DFT results

With r²SCAN+rVV10, we obtain for a surface Ta atom (bonded to 10 Ta, and to Si of the adsorbate; level with the adsorbate-free surface's top heavy atom) beside the adsorbed product of the step SiH2Cl* → SiH2* + Cl* (earlier: SiH2Cl2 dissociates at its bond to Cl) on bare Ta(110) (coverage 0.81 per nm²) (remark: the product may have lower forms) a smallest bond length d(Ta–Ta) of 2.75 Å, a longest Ta–Ta bond length of 3.33 Å and a d(Ta–Si_ads) of 2.56 Å.